Simulation summary

1. MgPd4In3 in I4/mmm, neutral Pd-on-In antisite (8-fold site), 32-atom cell: optB86b-vdW DOS near EF (about ±0.4 eV) 0.375 states/eV per atom
2. AlB2 in P6/mmm, gold replacing aluminum, dopant: Au, 4.17%: DFT (LDA) DOS near EF (about ±0.4 eV) 0.135 states/eV per atom
3. Sr2TiOsO6 in Fm-3m: DFT-HSE06 (remark: doubtful: the cells may be in different spin or electronic states, so their differences needn't come from the stated change) DOS near EF (about ±0.4 eV) 0.397 states/eV per atom
4. ScHfRuNi in F-43m, manganese replacing ruthenium, 1 out of 8: r2SCAN+rVV10 DOS near EF (about ±0.4 eV) 0.609 states/eV per atom